Computed values

| Crystal | System | Method | Remark | Result |
|---|---|---|---|---|
| SH/H-terminated Ge(100)-(2×1) (one of each per dimer, all SH on the same side of the dimer row) | Si atom (in C3H9Si; bonded to 3 C, and to S of the surface) of the adsorbed product of the step S-H* + SiMe3(NMe2) → S-SiMe3* + HNMe2, coverage = 0.78/nm2 | r2SCAN on r2SCAN+rVV10 geometries | the product may have lower forms | initial-state Bader charge of Si (no core hole) 2.75 e; final-state Bader charge of Si, including the core-hole charge 1.68 e; number of electrons gained by the adsorbate on core-hole formation from Bader analysis, which overestimates the charge transfer 0.65 |
| Pca2_1 HfO2 (001) slab in vacuum (6 cation layers) | polar direction [001], HCl taken up on top and bottom (1 each per 26 Å² cell), faces identified by the polarization of the freshly cut slab | r2SCAN+rVV10 | not checked against measurements; the film left that phase as it relaxed, and what it became depends on the search | effective coordination number CN_eff for cation plane 1, starting from the surface with positive polarization charge 6.1; effective coordination number CN_eff for cation plane 2, starting from the surface with positive polarization charge 6.6; effective coordination number CN_eff for cation plane 3, starting from the surface with positive polarization charge 6.7; effective coordination number CN_eff for cation plane 4, starting from the surface with positive polarization charge 6.7; effective coordination number CN_eff for cation plane 5, starting from the surface with positive polarization charge 6.7; effective coordination number CN_eff for cation plane 6, starting from the surface with positive polarization charge 5.5 |
| MoCl5 adsorbed on Mo(110) already carrying 5.3 Cl adatoms per square nanometre | periodic surface cell of 1.12 square nanometres | rev-vdW-DF2 | the layer rearranges into a higher form than its reference, and a lower one may exist; it may split as it lands | shortest adsorbate-surface Mo-Mo bond length 2.74 Å; d(Cl_ads–Mo_surf), shortest 2.45 Å; maximum Mo-Cl bond length within the adsorbate 2.47 Å |
| Cl at the interface of a Σ13 (320)[001] symmetric tilt bicrystal of fcc Cu | taking the place of copper atoms, 4.34 solute atoms per square nanometre | LAK + Landauer transport | the same calculation in r2SCAN missed its lab check on pure metals' clean boundaries; the solute changed the boundary's structure; may not be converged | impurity-induced excess boundary resistance (resistance × area) 0.844 fΩ m²; specific resistance 0.965 fΩ m²; mean electron reflectivity 52.9 %; Landauer conductance per unit cross-sectional area 0.5481 ×10¹⁵ S/m² |